Computed values

Crystal; System; Functional; Remark; Ligand uptake energy (negative = exothermic) [eV]
fluorine-terminated m-ZrO2(-111) with a F surface density of 18.0 nm⁻²; "reaction Zr* + F* + SiH4(g) → ZrH* + SiH3F(g) at a top Zr atom (originally bonded to 6 F; already out on the surface, 6.4 Å from its lattice site), for a reconstructed variant of the surface, lateral cell area 1.33 nm²"; RPBE//r2SCAN+rVV10; "not checked against measurements; includes a rearrangement of the surface; the surface has many rebuilt forms, and lower ones may exist; the surface is metastable, as it has a lower form"; 2.53